Computed values

- monoclinic B8FeMo6V (Cm): PET-OMat-S (machine-learned potential) E_f -0.50 eV per atom
- tetragonal CoPdSi (P4/nmm): HSE06 (remark: doubtful: it includes the strain energy of another functional's geometry) E_f -0.43 eV per atom
- orthorhombic Fe5Ni7Pt4 (Pmmm): vdW-DF2 (remark: doubtful: it includes the strain energy of another functional's geometry) E_f -0.04 eV per atom
- monoclinic Ca2O6PbSn (P21/c): r2SCAN E_f -2.22 eV per atom